DFT results

Q: What does r²SCAN+rVV10 give for SnSr$_{2}$SeS$_{3}$ (space group Ama2)?
A: The bulk modulus is 34 GPa.

Q: What does r²SCAN+rVV10 give for ZnCeFrSe$_{3}$ (space group Cmcm)?
A: The field gradient Vzz (Fr) is 11.1 ×10²¹ V/m², the field gradient's asymmetry (Fr) is 0.73, the field gradient Vzz (Zn) is -4.41 ×10²¹ V/m², the field gradient's asymmetry (Zn) is 0.10, the quadrupole coupling size (Zn) is 13.0 MHz and the highest NQR line (Zn) is 3.89 MHz.

Task: estimate the DFT (r2SCAN) result for Pt$_{6}$PdGe (space group Fmmm) (remark: elastically unstable).
Answer: elastic constant (C44) 63.0 GPa, elastic constant (C55) -5.8 GPa and elastic constant (C66) 71.1 GPa

Q: What does DFT (r2SCAN) give for AuPd$_{6}$Fe (space group P4/mmm)?
A: The volume is 15.0 Å³ per atom.